Computed values

formula, symmetry, theory, result
YIrGa5, P4/mmm, r2SCAN, Vzz at the Ir nucleus 4.92 ×10²¹ V/m²; electric field gradient asymmetry η at the iridium nucleus 0.00; abs(CQ) for Ir 97.2 MHz; highest ν_NQR(Ir) 48.6 MHz
KAuTe2, P4/mbm, r2SCAN+rVV10, Vzz at the Au nucleus 26.5 ×10²¹ V/m²; electric field gradient asymmetry η at the gold nucleus 0.29
NbPt2Zn, P4/mmm, r2SCAN, Vzz at the Pt nucleus 3.45 ×10²¹ V/m²; electric field gradient asymmetry η at the platinum nucleus 0.00
LaOsGeSi, P21/m, r2SCAN, Vzz at the Os nucleus -10.5 ×10²¹ V/m²; electric field gradient asymmetry η at the osmium nucleus 0.62
La2Rh3IrSi4, P-4m2, r2SCAN, Vzz at the Ir nucleus -7.36 ×10²¹ V/m²; electric field gradient asymmetry η at the iridium nucleus 0.00
Ti2Ta2Pt, I4/mmm, r2SCAN, Vzz at the Pt nucleus -31.0 ×10²¹ V/m²; electric field gradient asymmetry η at the platinum nucleus 0.00
YAuZn2, Cmcm, r2SCAN, Vzz at the Au nucleus -13.5 ×10²¹ V/m²; electric field gradient asymmetry η at the gold nucleus 0.91; abs(CQ) for Au 179 MHz; highest ν_NQR(Au) 101 MHz
Y2RhAuGa4, Amm2, r2SCAN, Vzz at the Au nucleus 13.6 ×10²¹ V/m²; electric field gradient asymmetry η at the gold nucleus 0.23; abs(CQ) for Au 179 MHz; highest ν_NQR(Au) 90.5 MHz
LaAg3Au, I4mm, r2SCAN, Vzz at the Au nucleus -27.4 ×10²¹ V/m²; electric field gradient asymmetry η at the gold nucleus 0.00
Y2HfInN, P4/mmm, r2SCAN, Vzz at the In nucleus -6.43 ×10²¹ V/m²; electric field gradient asymmetry η at the indium nucleus 0.00; abs(CQ) for In 120 MHz; highest ν_NQR(In) 20.0 MHz; Vzz at the N nucleus -2.22 ×10²¹ V/m²; electric field gradient asymmetry η at the nitrogen nucleus 0.00
Hg3MnBr8, R-3m, r2SCAN+U+rVV10, Vzz at the Hg nucleus 2.89 ×10²¹ V/m²; electric field gradient asymmetry η at the mercury nucleus 0.13; abs(CQ) for Hg 27.1 MHz; highest ν_NQR(Hg) 13.6 MHz
LaTiTaIr2, I-4m2, r2SCAN, Vzz at the Ir nucleus -23.8 ×10²¹ V/m²; electric field gradient asymmetry η at the iridium nucleus 0.27; abs(CQ) for Ir 469 MHz; highest ν_NQR(Ir) 237 MHz
Sc4IrTe, Pnma, r2SCAN, Vzz at the Ir nucleus 24.8 ×10²¹ V/m²; electric field gradient asymmetry η at the iridium nucleus 0.49; abs(CQ) for Ir 490 MHz; highest ν_NQR(Ir) 255 MHz
Au4Zn4Sn, I4/m, r2SCAN, Vzz at the Sn nucleus -0.35 ×10²¹ V/m²
PdIrSe6, P-1, r2SCAN+rVV10, Vzz at the Ir nucleus 7.68 ×10²¹ V/m²; electric field gradient asymmetry η at the iridium nucleus 0.82; abs(CQ) for Ir 152 MHz; highest ν_NQR(Ir) 83.8 MHz
MgNiIr, Imma, r2SCAN, Vzz at the Ir nucleus -17.5 ×10²¹ V/m²; electric field gradient asymmetry η at the iridium nucleus 0.20; abs(CQ) for Ir 345 MHz; highest ν_NQR(Ir) 174 MHz